At the HSE06 level, a (110)-oriented Y₂TeSe surface [P4mm] (14.5 Å thick layer) shows a computed band gap of 0.0 eV.
According to r²SCAN, Zn₄Th [I4/mmm] has a lattice constant a of 4.254 Å, a lattice constant c of 10.21 Å, a density of 8.869 g/cm³, a mean distance to the nearest neighbour of 2.624 Å and a shortest distance between two atoms of 2.424 Å. As measured, Zn4Th (I4/mmm) has a = 4.273, c = 10.395 Å (body-centred tetragonal).
According to HSE06, Co substituting for Mn in BaMnRhP2 [I-4m2] (1 in 5) has a substitution energy of -1.7 eV.
According to r²SCAN, a (110)-oriented RuW₄Ta₅ surface [P4/mmm] (6.8 Å thick layer) has a density of states within about 0.2 eV of the Fermi level of 0.966 states/eV per atom.
According to HSE06, a (101̄0)-oriented ZrYP₂ surface [R3̄m] (8.8 Å thick layer) has a density of states within about 0.2 eV of the Fermi level of 0.377 states/eV per atom.
At the HSE06 level, Be substituting for Co in L12 TaCo3 [Pm-3m] (4.17% Be) shows a density of states within about 0.4 eV of the Fermi level of 0.345 states/eV per atom.
According to r²SCAN, PtSbAs [P2₁3] (remark: doubtful: the gap is so narrow that the bands may be crossed or inverted) has a computed band gap of 0.1 eV.
At the r²SCAN level, a neutral Ti-on-Ni antisite defect (TiNi) in Al₂NiTi [P4/mmm] (supercell size: 32 atoms) shows a mean outward shift of the defect site's first shell of neighbours of 0.128 Å and a largest shift of a host atom of 0.129 Å.
According to r²SCAN, a (001) slab of In₂PdCa (thickness ~8 Å, Sn replacing the outermost In atoms) has a work function of 4.3 eV.
According to optB88-vdW, a (112̄0)-oriented ZnLiNaTe₂ surface [P3m1] (6.6 Å thick layer) has an ionization potential of 5.2 eV.
According to GGA-PBEsol, ZrSc3Ir6In4 [Pm] has a volume of 18 Å³ per atom.
At the r²SCAN level, tetragonal Al₃PdCe shows a formation energy of -0.7 eV per atom.